{"formula": "gaseous WF6(NMe3)⁺", "case": "doublet, in loosely held pieces, cation of: hexafluoro(trimethylamine)tungsten", "xc": "ωB97X-D3(BJ)", "shortest d(W–F) [Å]": 1.816, "W-N internuclear distance [Å]": 4.026}